Computed values

1. RhCu2Se4 (P2/m): r²SCAN plasma frequency 2.76 eV, Fermi-surface rms average of vF 3.34 ×10⁵ m/s, λ × ρ0 23.2 ×10⁻¹⁶ Ω m², ħω_p,min 2.37 eV, largest principal plasma frequency 3.09 eV, resistivity scaling figure of merit ρλ for the best axis 19.1 ×10⁻¹⁶ Ω m²
2. AuTaZr2 (Pmmm): r²SCAN plasma frequency 4.82 eV, Fermi-surface rms average of vF 4.67 ×10⁵ m/s, λ × ρ0 10.4 ×10⁻¹⁶ Ω m², ħω_p,min 4.26 eV, largest principal plasma frequency 5.64 eV, resistivity scaling figure of merit ρλ for the best axis 7.46 ×10⁻¹⁶ Ω m²
3. Ti3CuNa3S8 (R-3m): r²SCAN plasma frequency 1.78 eV, Fermi-surface rms average of vF 2.44 ×10⁵ m/s, λ × ρ0 39.7 ×10⁻¹⁶ Ω m², ħω_p,min 0.51 eV, largest principal plasma frequency 2.16 eV, resistivity scaling figure of merit ρλ for the best axis 27.4 ×10⁻¹⁶ Ω m²
4. Ni10LaBa (Pmmm): r²SCAN plasma frequency 3.65 eV, Fermi-surface rms average of vF 3.27 ×10⁵ m/s, λ × ρ0 14.1 ×10⁻¹⁶ Ω m², ħω_p,min 3.39 eV, largest principal plasma frequency 4.10 eV, resistivity scaling figure of merit ρλ for the best axis 11.0 ×10⁻¹⁶ Ω m²